| formula | space group | method | result |
|---|---|---|---|
| MgMn3O(PO4)3 | P21/m | HSE06 hybrid DFT | theoretical band-gap energy 2.93 eV |
| Rb2MoF6 | P-3m1, No. 164 | r²SCAN+U | modulus of the molybdenum nuclear quadrupole coupling e²Qq/h 10.6 MHz; highest NQR transition frequency for Mo 3.19 MHz; EFG Vzz (F) 7.48 ×10²¹ V/m²; F quadrupolar asymmetry parameter ηQ 0.36 |
| CaAl2Si2 | P-3m1 | r2SCAN meta-GGA | EFG Vzz (Ca) -0.06 ×10²¹ V/m²; Ca quadrupolar asymmetry parameter ηQ 0.00; modulus of the calcium nuclear quadrupole coupling e²Qq/h 0.064 MHz; highest NQR transition frequency for Ca 0.014 MHz; EFG Vzz (Al) 0.39 ×10²¹ V/m²; Al quadrupolar asymmetry parameter ηQ 0.00 |
| RbSr2BiO5 | Immm, No. 71 | r2SCAN meta-GGA | electron effective mass 0.62 m_0 |
| MgPt2Al5 | Immm | r2SCAN meta-GGA | Pt 5d electron count per atom (filled states) 9.1; occupied Pt 5d band center relative to the Fermi level -4.54 eV; Al 3p electron count per atom (filled states) 2.3; occupied Al 3p band center relative to the Fermi level -4.13 eV |
| MgNi2F6 | P-31m, No. 162 | r²SCAN+U | average net Bader charge per Mg atom 1.81 e; average net Bader charge per Ni atom 1.49 e; average net Bader charge per F atom -0.80 e |
| Sr2Ag5Ga2 | P4/mmm | r2SCAN meta-GGA | imaginary dielectric function ε2 (interband only) at 3 eV 6.9; imaginary dielectric function ε2 (interband only) at 5 eV 3.6 |
| Ca3Y3ScS8 | R-3m, No. 166 | r2SCAN meta-GGA | (ρλ)_max (worst transport axis) 30.0 ×10⁻¹⁶ Ω m² |
| CaCuGa2Al | I-4m2 | r2SCAN meta-GGA | volume-normalised absorption cross-section of a small spherical particle in water over 400–700 nm 15 μm²/μm³; volume-normalised absorption cross-section of a small spherical particle in water over 700–1350 nm 8.4 μm²/μm³ |
| BaPtBiAs | Cmcm, No. 63 | r²SCAN+rVV10 | heat of formation -0.87 eV per atom |
| famatinite-type Cu3AsSe4 | - | r2SCAN meta-GGA | occupied Se 4p band center relative to the Fermi level -3.90 eV |
| C18H26N4O10S2 | P-1, No. 2 | r²SCAN+rVV10 | EFG Vzz (S) 4.30 ×10²¹ V/m²; S quadrupolar asymmetry parameter ηQ 0.18; modulus of the sulfur nuclear quadrupole coupling e²Qq/h 7.21 MHz; highest NQR transition frequency for S 3.63 MHz |